Calculated properties

r2SCAN+rVV10 run on bare α-quartz SiO2(0001) with a siloxane-bridged termination, gain peak (mostly the antisymmetric deformation of CH3 bonded to N; the higher in wavenumber of 2 such) in the infrared difference spectrum (after less before, reacting groups only, field normal to the surface, 20 cm-1 line width) of the step SiMe3(NMe2) → SiMe3* + NMe2*, lateral cell size 1.4 nm² (remark: not checked against measurements; the product may have lower forms) finished: infrared intensity gained (per cell, as that of one line of the same height) = 5.2 km/mol
r2SCAN+rVV10 run on (111)-oriented silicon with hydrogen surface termination outside the reaction site, gain peak (mostly the Si-H stretch of SiH bonded to three Si) in the infrared difference spectrum (after less before, reacting groups only, field normal to the surface, 20 cm-1 line width) of the step SiHCl3(g) → SiHCl2* + Cl* (at two neighbouring top atoms (bare Si and bare Si)), lateral cell size 1.2 nm² (remark: not checked against measurements; the product may have lower forms) finished: infrared intensity gained (per cell, as that of one line of the same height) = 11 km/mol